ordered Mg<sub>0.2</sub>Zn<sub>0.8</sub> (No. 12), Al<sub>Zn</sub> defect (site 1 of 2), 1 in every 24 substituted; DFT (r2SCAN) (remark: doubtful); density of states within about 0.4 eV of the Fermi level 0.285 states/eV per atom
CrFe2AlB4 (Pmmm); PBEsol+DMFT; largest lasting moment of a d shell in the paramagnet 0.809 μB; largest instantaneous moment of a d shell 1.917 μB
CdInSbS (No. 160); MACE-MPA-0+D3(BJ) (machine-learned potential); lowest optical phonon at the zone centre (negative if imaginary) 33.62 cm⁻¹
NbWMo<sub>2</sub>Se<sub>8</sub> (No. 44), neutral V<sub>Se</sub> defect (site 2 of 4), 24-atom simulation cell; rVV10 (remark: doubtful: the cell's symmetry or starting geometry may have kept it from a lower structure); density of states within about 0.4 eV of the Fermi level 0.421 states/eV per atom
La<sub>2</sub>FeNiGe<sub>4</sub> (No. 38), neutral V<sub>Ni</sub> defect, 32-atom simulation cell; DFT (r2SCAN); mean outward shift of the defect site's first shell of neighbours -0.003 Å; largest shift of a host atom 0.107 Å
Pd<sub>9</sub>Al<sub>2</sub>Bi (No. 123), neutral V<sub>Pd</sub> defect (site 1 of 4), 48-atom simulation cell; DFT (r2SCAN); density of states within about 0.4 eV of the Fermi level 0.556 states/eV per atom
CsH<sub>5</sub>P<sub>2</sub>O<sub>8</sub> (No. 2), neutral V<sub>O</sub> defect (site 8 of 8), 32-atom simulation cell; GW (G0W0@PBE); computed widest gap near the Fermi level 8.601 eV; computed gap between filled and empty levels 8.601 eV
HfSn4S3Se7 (P3m1), neutral Se vacancy (site 7 of 7), 45-atom cell, from the pure elements; r2SCAN+rVV10; defect formation energy 1.57 eV
K<sub>2</sub>CdSbH (No. 11), (010) surface, t<sub>film</sub> = 7.2 Å; mBEEF; computed band gap 1.56 eV
Sr<sub>4</sub>Zn<sub>3</sub>F<sub>14</sub> (No. 189), O<sub>F</sub> defect (site 4 of 4), 1 in every 28 substituted; DFT (r2SCAN); net spin moment of the cell 1 μB; largest spin moment on one atom 0.445 μB
PtPd<sub>5</sub> (No. 12); DFT (r2SCAN); density of states within about 0.4 eV of the Fermi level 1.666 states/eV per atom
Cd<sub>3</sub>Hg<sub>2</sub>STe<sub>4</sub> (No. 160), (11-20) surface, t<sub>film</sub> = 6.8 Å; DFT (PBEsol); ionization energy 5.20 eV
NiAs-type TiSe (P63/mmc), Pt substituting for Ti, 1 in 18; hybrid DFT (HSE06); density of states within about 0.4 eV of the Fermi level 0.469 states/eV per atom
Ba<sub>2</sub>La<sub>4</sub>Sb<sub>3</sub>O<sub>2</sub> (No. 139), (101) surface, t<sub>film</sub> = 9.7 Å; WC; surface energy 0.85 J/m2
Co<sub>2</sub>HfSi<sub>2</sub> (No. 139), In<sub>Si</sub> defect, 1 in every 10 substituted; mBEEF; density of states within about 0.4 eV of the Fermi level 0.469 states/eV per atom
MgZnO2 (C222), neutral Mg vacancy (site 2 of 2), 24-atom cell; DD-r2SCANH; computed gap between filled and empty levels 2.616 eV; net spin moment of the cell 2 μB; largest spin moment on one atom 0.518 μB
CoAu5InSn (Pm); HISS (remark: doubtful: it includes the strain energy of another functional's geometry); energy of mixing from CoAu5In2 and CoAu5Sn2 in the Pm structure -26.80 meV/atom
In2AsSb (C2/m); DFT-LDA (remark: doubtful: it includes the strain energy of another functional's geometry); energy of formation -0.03 eV/atom
Rh8Cu (I4/mmm); SevenNet-l3i5 (machine-learned potential); bulk modulus 243 GPa
Ca2SnO4 (Pbam), Re substituting for Sn, 1 in 4; DD-RSH-CAM (remark: doubtful); computed widest gap near the Fermi level 3.880 eV; vs observed: undoped Ca2SnO4 (Pbam): band gap = 5.05 eV
Sr2AgAu5Ga8 (I4mm); DFT (r2SCAN) (remark: doubtful: it includes the strain energy of another functional's geometry); energy of formation -0.44 eV/atom
lithium niobite (LiNbO<sub>2</sub>), W<sub>Nb</sub> defect, 1 in every 8 substituted; DFT (r2SCAN); lattice constant a 2.887 Å; lattice constant c 10.50 Å; mean distance from the doped site to its 6 nearest neighbours 2.114 Å; change in volume per atom -0.523 %
Ca3Ag2Ge4 (C2/m), (010) surface, 4.4 Å film; DFT (PBEsol); density of states within about 0.2 eV of the Fermi level 0.562 states/eV per atom
hexagonal vanadium diboride; hybrid DFT (HSE06); density of states within about 0.4 eV of the Fermi level 0.288 states/eV per atom